1. an O vacancy near the interface of SiO2 on Si(001) (model 2), 5.2 Å into the amorphous SiO2 from interface 1, at a site bonded to 2 Si: HSE06 (remark: one site in one model; a metastable level; this method missed its lab check) thermodynamic transition level ε(+2/+1) relative to the Si valence band maximum 0.50 eV, separation of the Si conduction-band bottom from the +2/+1 charge-state transition level, E_CBM − ε 0.63 eV, (+2/+1) charge transition level above the VBM of amorphous SiO2 4.26 eV, trap level (+2/+1) below E_C of a-SiO2 3.21 eV